HSE06 run on baddeleyite-type HfO2, scandium at the hafnium position neighboring niobium at the hafnium position (ScHf–NbHf), charge -1, spin 1/2, about C1 symmetry, nucleus: O with 3 Hf at 2.15 to 2.26 Å and 1 Nb at 2.17 Å, 2.17 Å from the atom with the most spin finished: principal ¹⁷O hyperfine value (smallest in size) = 4.97 MHz, principal ¹⁷O hyperfine value (middle in size) = 5.88 MHz, principal ¹⁷O hyperfine value (largest in size) = -6.16 MHz, core-polarization part of the isotropic ¹⁷O hyperfine coupling = 1.67 MHz
optB86b-vdW on r2SCAN geometries run on ScAl (Pm-3m), platinum at the aluminum position (PtAl), chemical potentials bounded by the elemental phases or spontaneous vacancy formation, competing compounds not considered (remark: not checked against measurements) finished: solution energy (Sc-rich, Pt from bulk Pt) = -2.22 eV, solution energy (Al-rich, Pt from bulk Pt) = -1.27 eV
rev-vdW-DF2 run on scission of a ring bond in cyclo[C(O)CCHCHCCCH2CH2]*, yielding CHCHCC(O)CH2CH2CC*, on Ir(100) finished: C-C distance in the transition state (breaking bond) = 1.92 Å, magnitude of the transition state's imaginary frequency (rigid slab) = 445 cm-1, net Bader charge on the adsorbate in the transition state = -1.01 e, zero-point correction to the forward barrier = -0.06 eV
HSE06 on r2SCAN geometries run on a-Ga-Zn-O (cation ratio Ga:Zn = 1:2), Zn atom (bonded to 3 O; 2.12 Å from the defect) at an O vacancy holding one H (charge +1; as H on metal; the missing O was bonded to 4 Zn; nearest metals Zn at 1.7 Å, Zn at 1.9 Å, Zn at 2.1 Å, Zn at 2.4 Å and Zn at 3.4 Å) (remark: such values missed their lab check; a learned potential made the glass) finished: quadrupole coupling C_Q of ⁶⁷Zn = 46.9 MHz
BEEF-vdW on rev-vdW-DF2 geometries run on bare Al(111) surface, ordered monolayer of the alkyne C6H10 (R-C≡CH → RCC* + ½ H2, R = butyl), molecular coverage 3.63 nm⁻², 1 per periodic cell (remark: not checked against measurements) finished: work function of the uncoated surface = 4.29 eV
ωB97M-V without VV10//ωB97X-D3(BJ) run on gaseous PtCl2(tmeda), name: dichloro(tetramethylethylenediamine)platinum finished: dipole moment = 11.37 D
HSE06 on r2SCAN geometries run on amorphous InGaZnO4 (cooled at 3 K/ps), O atom (bonded to 2 In and 1 Ga; 3.10 Å from the defect) at an O vacancy holding one H (charge -1; as H on metal; the missing O was bonded to 2 In and 2 Zn; nearest metals In at 1.7 Å, Zn at 1.9 Å, In at 2.1 Å, Zn at 2.4 Å and Ga at 3.4 Å) (remark: such values missed their lab check; a learned potential made the glass; it may ionize in a larger cell; metals trap two of the electrons, and in HSE06 such forms are almost never as stable as charge +1) finished: quadrupole coupling C_Q of ¹⁷O = 5.41 MHz
r2SCAN+rVV10//rev-vdW-DF2 run on reaction MoO2(acac)2* → MoO2(CH3C(O)CHC(CH2)O)(acac)* + H* on Mo(321) precovered with 7.8 H per nm², 1.67 nm² cell, acac: acetylacetonate (remark: the same calculation in rev-vdW-DF2 missed its lab check on clean surfaces' barriers; the barrier may be far too high, as the path may not begin at the reactant's lowest pose; further bonds break past the saddle) finished: activation barrier from the adsorbed reactant = 0.92 eV, energy of the transition state relative to the gas-phase reactant = -6.23 eV